Computed values

r2SCAN run on (100) RhNb₂ surface (space group I4/mcm, #140), 12.4 Å thin film finished: WF = 3.8 eV